Calculated properties

Compound  Case  Functional  Remark  log10 of the forward rate coefficient in s⁻¹ at 200 °C  log10 of the forward rate coefficient in s⁻¹ at 300 °C  log10 of the forward rate coefficient in s⁻¹ at 400 °C  log10 of the reverse reaction rate per site in s⁻¹ at unit coverages and 300 °C
MoH* + * → Mo* + H* on Mo(111), with * a surface site  -  harmonic transition-state theory on rev-vdW-DF2  this method missed its lab check on barriers  11.0  11.4  11.6  11.6
the reaction cyclo[CH(O)CH2CH2CHCHCH]* → chd* + O* on Ru(10-15)  chd: 1,3-cyclohexadiene  harmonic transition-state theory on rev-vdW-DF2  this method missed its lab check on barriers  10.1  10.7  11.2  -2.2